{"formula": "tantalum disulfide", "case": "As(S) in a sheet, x_As = 4.17%", "xc": "PBEsol", "remark": "doubtful: the cells may differ in a second way, such as a distortion that only some of them made, so their differences needn't come from the stated change", "WF [eV]": 5.89}
{"formula": "Sc2MoGa5 (100)", "sg": "I4mm", "case": "6.1 Å thin film", "xc": "r2SCAN", "WF [eV]": 4.37}
{"formula": "SrPdIn (001)", "sg": "Pnma", "case": "8.5 Å thin film", "xc": "r2SCAN", "WF [eV]": 2.61}
{"formula": "Ta8Pt", "sg": "Fmmm", "case": "(001) surface, 20.5 Å film", "xc": "r2SCAN", "WF [eV]": 4.79}
{"formula": "FePt2Au", "case": "(11-20)-cut slab, about 8 Å thick, with copper in place of the outermost gold", "xc": "PBEsol", "WF [eV]": 4.93}
{"formula": "TiPdSi (110)", "sg": "Pnma", "case": "6.4 Å thin film", "xc": "PBEsol", "WF [eV]": 4.13}
{"formula": "Fe5Pt5Pd2", "case": "(100)-cut slab, approximately 12 Å thick, indexed in the unit cell of the ordered structure", "xc": "HSE06", "WF [eV]": 4.50}
{"formula": "TaWMo3S10", "sg": "Cm", "case": "two-dimensional (2D) nanosheet, N = 2 layers", "xc": "HSE06+D3(BJ)", "WF [eV]": 6.06}
{"formula": "Mg2La8In", "sg": "C2/m", "case": "(110) surface, 10.4 Å film", "xc": "rMS-RPBEl", "WF [eV]": 2.60}
{"formula": "Ba4Au3", "case": "(10-11)-cut slab, about 9 Å thick, with lanthanum in place of the outermost barium", "xc": "PBEsol", "WF [eV]": 2.65}
{"formula": "LaYFe2CGe2", "sg": "Cm", "case": "(010) surface, 10.0 Å film", "xc": "r2SCAN", "remark": "doubtful", "WF [eV]": 3.77}
{"formula": "NbRh (010)", "sg": "P2_1/m", "case": "9.1 Å thin film", "xc": "optPBE-vdW", "WF [eV]": 4.70}
{"formula": "CaRuRhC2", "sg": "I-4m2", "case": "(100) surface, 7.4 Å film", "xc": "r2SCAN", "WF [eV]": 4.56}
{"formula": "In6Ga2Bi", "sg": "C2/m", "case": "(010) surface, 4.7 Å film", "xc": "HSE06", "WF [eV]": 3.84}
{"formula": "SrMg2InSn (100)", "sg": "I4mm", "case": "7.0 Å thin film", "xc": "HSE06", "WF [eV]": 3.53}
{"formula": "Ti2Co2Al", "sg": "P4/mbm", "case": "(100) surface, 13.5 Å film", "xc": "LDA", "WF [eV]": 3.97}